Calculated properties

Q: What does r2SCAN give for tetragonal CaIrCoSi2 (I-4m2)?
A: The volume is 15.8 Å³ per atom.

Q: What does LDA give for tetragonal MgCu2Ga (P4/mmm)?
A: The volume is 13.3 Å³ per atom.